Calculated properties

With DFT (PBE), we obtain for cubic rubidium hexafluorosilicate (Fm-3m) a density of 3.22 g/cm³, an energy above competing phases of -76 meV/atom and a cohesive energy of 4.60 eV/atom. In the lab, it shows a density of 3.332 g/cm³.

Calculations on EuCu2Ge2 (I4/mmm) with r2SCAN meta-GGA yield a density of 7.98 g/cm³, an energy above competing phases of -57 meV/atom, a cohesive energy of 4.03 eV/atom and a states at Fermi level of 0.50 per eV per atom.

Calculations on CsPdSn (I-42m) with r2SCAN meta-GGA yield a density of 5.76 g/cm³ and a cohesive energy of 2.95 eV/atom.

Calculations on TaWRe (Cmmm) with r2SCAN meta-GGA yield a density of 18.95 g/cm³, an energy above competing phases of 52 meV/atom, a cohesive energy of 8.11 eV/atom and a states at Fermi level of 0.33 per eV per atom.

Calculations on GdYI6 (R3) with r2SCAN+rVV10 yield a density of 4.91 g/cm³, an energy above competing phases of 0 meV/atom and a cohesive energy of 3.78 eV/atom.

Calculations on PbMg(CO3)2 (R-3) with r2SCAN meta-GGA yield a density of 5.02 g/cm³, an energy above competing phases of -2 meV/atom and a cohesive energy of 5.53 eV/atom.

With r2SCAN+D4, we obtain for La2Cd3O2Br8 (P-3m1) a density of 5.17 g/cm³ and an energy above competing phases of 47 meV/atom.

Calculations on Na2FeInO4 (P2/m) with r2SCAN meta-GGA yield a density of 5.07 g/cm³, an energy above competing phases of 57 meV/atom and a cohesive energy of 4.35 eV/atom.

With r2SCAN meta-GGA, we obtain for Na2Tl4(CO3)3 (Cm) a density of 5.20 g/cm³ and a cohesive energy of 4.66 eV/atom.

Calculations on ScBe3B2 (P6/mmm) with r2SCAN meta-GGA yield a density of 2.84 g/cm³, an energy above competing phases of 369 meV/atom, a cohesive energy of 4.73 eV/atom and a states at Fermi level of 0.29 per eV per atom.

With r2SCAN meta-GGA, we obtain for NaAgI2 (P4/mmm) a density of 5.20 g/cm³, an energy above competing phases of 37 meV/atom and a cohesive energy of 2.48 eV/atom.

With r2SCAN meta-GGA, we obtain for Ca2HgPb (Fm-3m) a density of 7.10 g/cm³, an energy above competing phases of -65 meV/atom, a cohesive energy of 2.57 eV/atom and a states at Fermi level of 0.00 per eV per atom.

With r2SCAN meta-GGA, we obtain for BaPd3Pb2 (P6/mmm) (spin polarization neglected) a density of 10.02 g/cm³, a cohesive energy of 3.79 eV/atom and a states at Fermi level of 0.49 per eV per atom.

With r2SCAN meta-GGA, we obtain for BaThTa2O8 (I-4) a density of 8.07 g/cm³, an energy above competing phases of 110 meV/atom and a cohesive energy of 7.29 eV/atom.

With r2SCAN meta-GGA, we obtain for ZrPb3 (Pm-3m) (spin polarization neglected) a density of 10.97 g/cm³ and a states at Fermi level of 0.918 per eV per atom.

With r2SCAN meta-GGA, we obtain for LiNiPO4 (Cmcm) a density of 4.01 g/cm³ and a cohesive energy of 5.17 eV/atom.

Calculations on CaHf3O6F2 (P2/c) with r2SCAN+rVV10 yield a density of 8.27 g/cm³ and a cohesive energy of 7.29 eV/atom.

With r2SCAN+rVV10, we obtain for Cs2SeBr6 (Fm-3m) a density of 4.50 g/cm³, an energy above competing phases of -103 meV/atom and a cohesive energy of 2.57 eV/atom.

With r2SCAN+D4, we obtain for As2S3IBr2 (P1) a density of 3.44 g/cm³ and an energy above competing phases of 158 meV/atom.

With r2SCAN meta-GGA, we obtain for TlHfF5 (Amm2) a density of 7.48 g/cm³, an energy above competing phases of 182 meV/atom and a cohesive energy of 5.17 eV/atom.

With DFT (PBE), we obtain for Tl3CrCl5 (I4/mcm) a density of 5.05 g/cm³, an energy above competing phases of 101 meV/atom and a cohesive energy of 2.87 eV/atom.

Calculations on Li2CdSiO4 (Pmn2_1) with r2SCAN meta-GGA yield a density of 4.15 g/cm³, an energy above competing phases of -26 meV/atom and a cohesive energy of 4.92 eV/atom.

Calculations on CsSb2BSe5 (P-1) with r2SCAN+rVV10 yield a density of 4.45 g/cm³, an energy above competing phases of 89 meV/atom and a cohesive energy of 3.36 eV/atom.

Calculations on MnCrF5 (C2/c) with r2SCAN meta-GGA yield a density of 3.74 g/cm³, an energy above competing phases of 13 meV/atom and a cohesive energy of 4.59 eV/atom. In experiments on MnCrF5 (orthorhombic), the density is 3.73 g/cm³ (X-ray density).